Calculated properties

When a sheet of PbHfNP [R3m] (2 layers) is calculated with PBE+D3(BJ), the ⟨dNN⟩ is 2.432 angstrom, the thickness t measured between outermost atomic centres is 11.80 angstrom and the mean interlayer spacing ⟨d⟩ is 7.289 angstrom.
We ran PBE+D3(BJ) on SnPt2SSe5 [Cm] and found that its heat of formation is -0.39 eV per atom.